Calculated properties

amorphous Ga2O3 (a-Ga2O3), O atom (bonded to 3 Ga; 1.58 Å from the defect) at interstitial H (charge -1; as a hydroxyl; nearest metals Ga at 2.6 Å, Ga at 2.6 Å, Ga at 2.8 Å, Ga at 2.8 Å and Ga at 2.9 Å) | LAK on r2SCAN geometries (remark: such values missed their lab check; a learned potential made the glass; metals trap two of the electrons, and in HSE06 such forms are almost never as stable as charge +1) | ¹⁷O quadrupolar coupling constant C_Q 3.20 MHz
reaction MoF6(g) + 7/2 SiH4(g) → MoSi2(s) + 3/2 SiF4(g) + 7 H2(g) | rev-vdW-DF2 (remark: this method missed its lab check, putting depositions too far uphill) | reaction energy from total electronic energies -8.10 eV | Gibbs free energy of reaction at 200 °C and 1 bar partial pressure of each gas -10.16 eV | Gibbs free energy of reaction at 300 °C and 1 bar partial pressure of each gas -10.55 eV | Gibbs free energy of reaction at 400 °C and 1 bar partial pressure of each gas -10.95 eV
(101) surface of α-cristobalite SiO2 with a single-silanol density of 4.9 nm⁻², O atom (in C5H7HfO2; bonded to H and Hf; accepting an H bond from O, donating an H bond to O; one of 2 alike) of the adsorbed product of the step O-Hf(C5H5)(NMe2)(OH)* + H2O → O-Hf(C5H5)(OH)2* + HNMe2 (earlier: HfCp(NMe2)3 binds at O-H and loses NMe2 as HNMe2, then H2O replaces the grafted group's NMe2 with OH, releasing HNMe2), adsorbed at a surface density of 0.61 × 10¹⁴ per cm² | r2SCAN ΔSCF on r2SCAN+rVV10 geometries (remark: not checked against measurements; the product may have lower forms) | O 1s core-level shift with respect to O bound to 2 H atoms in gaseous H2O -2.54 eV | O 1s BE shift, initial-state part (reference: O bonded to 2 H in gas-phase H2O) 0.19 eV | core-hole screening part of the O 1s CLS relative to O coordinated to 2 H in an isolated H2O molecule -2.73 eV
V in Im-3m, no. 229 | LAK (remark: not checked against measurements) | specific Sharvin conductance, (001) plane 2.12 ×10¹⁵ S/m² | specific Sharvin conductance, (110) plane 2.02 ×10¹⁵ S/m² | specific Sharvin conductance, (111) plane 2.03 ×10¹⁵ S/m² | ⟨G/A⟩ in the ballistic limit, averaged over all plane normals 2.05 ×10¹⁵ S/m²
clean NiSi(010) (Pnma setting, b the shortest axis), surface Ni atom (bonded to 4 Si, and to Cl and Zr of the adsorbate; level with the adsorbate-free surface's top heavy atom; one of 2 alike) beside intact adsorbed ZrCl4, adsorbed at a surface density of 0.89 × 10¹⁴ per cm² | r2SCAN ΔSCF on r2SCAN+rVV10 geometries (remark: its lab check passed, but had no case like this; the thin slab distorts; the surface is metastable, as it has a lower form; its calibration, in a metal, may not carry over; a bond of the surface opens) | Ni 2p3/2 core-level binding energy relative to EF (calibrated against one experimental peak) 852.74 eV
amorphous InGaZnO_x (In/Ga/Zn molar ratio 2/1/2), O atom (neighbours Ga at 1.86 Å (which has 4 O), Zn at 1.95 Å (4 O), Zn at 2.07 Å (2 O), In at 2.43 Å (6 O); 3.3 Å from the defect) at an O vacancy holding one H (charge -1; as H on metal; the missing O was bonded to 2 In and 2 Zn; nearest metals In at 2.2 Å, In at 2.2 Å, Zn at 2.5 Å, Zn at 2.9 Å and Zn at 3.0 Å) | HSE06 ΔSCF on r2SCAN geometries (remark: not checked against measurements; a learned potential made the glass; it may ionize in a larger cell; metals trap two of the electrons, and in HSE06 such forms are almost never as stable as charge +1; includes a lasting rearrangement of the glass; without the cell's charged background, about 0.2 eV higher per unit of positive charge) | ΔBE(O 1s) relative to the O mean in the defect-free film 0.51 eV
diamond cubic Si in Fd-3m, Sn on Si's site next to Zn on Si's site, charge -1, spin 1/2, about C3v symmetry, nucleus: Si with 3 Si at 2.34 to 2.35 Å and 1 Sn at 2.53 Å, 2.53 Å from the atom with the most spin, mean of 3 alike | PBEsol on HSE06 geometries | spin-up minus spin-down electron count in the atom's Voronoi cell 0.034 electrons
InGaZnO4 in a low-density amorphous state at 5.53 g/cm³, O atom (neighbours Ga at 1.85 Å (which has 4 O), Zn at 2.00 Å (4 O), In at 2.06 Å (4 O); 2.88 Å from the defect) at interstitial H (charge -1; as H on metal; nearest metals Zn at 1.7 Å, In at 1.9 Å, Ga at 3.1 Å, Ga at 3.4 Å and Zn at 3.4 Å) | LAK on r2SCAN geometries (remark: such values missed their lab check; a learned potential made the glass; usually not the lowest form at this charge) | ¹⁷O quadrupolar coupling constant C_Q 4.31 MHz | quadrupolar asymmetry parameter ηQ 0.41